First-principles data

An O atom (bonded to 1 In, 1 Ga and 1 Zn; 3.01 Å from the defect) at interstitial H (charge -1; as H on metal; nearest metals Ga at 1.6 Å, In at 2.7 Å, Ga at 2.7 Å, Ga at 2.9 Å and Zn at 2.9 Å) in low-density non-crystalline InGaZnO4 (mass density 5.24 g/cm³) was studied in LAK on r2SCAN geometries (remark: such values missed their lab check; a learned potential made the glass; usually not the lowest form at this charge), where its quadrupole coupling C_Q of ¹⁷O equals 4.55 MHz.